First-principles data

amorphous Ta2Zr2O9 on Ge by r2SCAN with hybrid band edges (remark: a learned potential made the glass; this method failed its lab check) -> conduction-band edge of the insulator above that of the semiconductor 1.91 eV, valence-band edge of the semiconductor above that of the insulator 3.024 eV
BP(111)B on a MoSe2(0001) substrate by r2SCAN+rVV10 -> work of separation W_sep 0.45 J/m^2, minimum interfacial distance 3.39 Å, interfacial dipole 0.50 eV
SrSi on AlN(10-10) by r²SCAN -> specific interfacial energy 1.44 J/m^2
ZnPtF6(01-12) deposited on PtF4(100) by r2SCAN+rVV10 with HSE06 band edges -> valence-band edge of the film above that of the substrate -1.07 eV, conduction-band edge of the film above that of the substrate -0.10 eV
largely disordered Sc3Cd on amorphous HfO2 by r2SCAN with HSE06 band edges (remark: a learned potential made the glass; doubtful) -> p-type SBH 4.545 eV
hexagonal CdS(11-20) deposited on GeS(100) by r2SCAN+rVV10 with HSE06 band edges -> valence-band edge of the film above that of the substrate -1.08 eV, conduction-band edge of the film above that of the substrate -0.57 eV
Al0.875Ga0.125As0.5625P0.4375/Ge interface, pseudomorphic on GaAs(110) by HSE06+SOC (remark: this method failed a lab check: barrier for electrons) -> conduction-band edge of the second layer above that of the first layer 0.045 eV
Fm-3m NbC(100) on I4/mmm Pt2Si(112) by r2SCAN+rVV10 -> work of separation W_sep 1.94 J/m^2, minimum interfacial distance 2.01 Å, junction contact potential -1.64 eV
AgAlSe2(101) on a MgGeP2(101) substrate, fit 2 by r2SCAN+rVV10 -> minimum distance across the interface 2.30 Å
F-43m GaN(100) on Fm-3m BaTe(100) by r2SCAN+rVV10 with HSE06 band edges -> valence-band edge of the film above that of the substrate -0.80 eV, conduction-band edge of the film above that of the substrate 0.16 eV
Rh(111) on PtSi(011) (MnP structure) by r2SCAN+rVV10 (remark: this method failed its lab check) -> work of separation W_sep 3.82 J/m^2, work of adhesion (capped at twice the metal surface energy) 3.82 J/m^2, contact angle 64 deg
In2AsP(110) covered by Pt2Ga3 by r2SCAN with HSE06 band edges (remark: this method failed its lab check) -> n-type SBH 0.05 eV, p-type SBH 0.71 eV
Os on amorphous SiO2 by r2SCAN with HSE06 band edges (remark: a learned potential made the glass; doubtful) -> p-type SBH 4.60 eV
Si(100) covered by NiSi, with Mo segregated at the interface by r²SCAN -> specific interfacial energy 1.27 J/m^2
P63/mmc Ti(0001) on Cmce P(010) by r2SCAN+rVV10 with HSE06 band edges (remark: this method failed a lab check: a barrier's change between two metals on one substrate) -> n-type SBH 0.23 eV, p-type SBH 0.16 eV
BAsO4(100) deposited on NiF2(110) by r2SCAN+rVV10 with HSE06 band edges -> valence-band edge of the film above that of the substrate -1.37 eV, conduction-band edge of the film above that of the substrate -0.62 eV
monolayer MoSSe (S side down) on ZrSiS by r2SCAN+rVV10 -> work of separation without relaxation 0.298 J/m^2, vertical separation dz at the interface 3.264 Å, work function Φ of the contact 4.863 eV, sheet-induced vacuum level shift -0.607 eV
monolayer PdS2 on Ag(110) by r2SCAN+rVV10 -> work of separation without relaxation 0.827 J/m^2, vertical separation dz at the interface 2.315 Å, work function Φ of the contact 4.229 eV, sheet-induced vacuum level shift 0.198 eV
MgTiO3(0001) on a SnTe(111) substrate by r2SCAN+rVV10 -> work of separation W_sep 0.49 J/m^2, minimum interfacial distance 2.45 Å, interfacial dipole -0.87 eV
ScB12 on 3C-SiC(110) by r2SCAN with HSE06 band edges (remark: this method failed its lab check) -> n-type SBH 0.76 eV, p-type SBH 1.46 eV
ZnGeAs2(100) deposited on ZnSe(100), fit 2 by r2SCAN+rVV10 with dielectric-dependent hybrid r2SCAN band edges (remark: not checked against measurements) -> valence-band edge of the film above that of the substrate 1.53 eV, conduction-band edge of the film above that of the substrate -0.24 eV
1L-MoSTe/1L-HfSeS by r2SCAN+rVV10 with HSE06 band edges (remark: unreliable, as it has next to no gap; this method failed a lab check: barrier for holes) -> valence-band edge of the bottom layer above that of the top layer -1.240 eV
P4/mmm BaNb7O9(001) on R-3m AgInO2(01-12) by r2SCAN+rVV10 -> minimum interfacial distance 2.11 Å, interfacial dipole -1.58 eV
Ni(001) on an YPO4(100) substrate by r2SCAN+rVV10 with HSE06 band edges -> n-type SBH 3.70 eV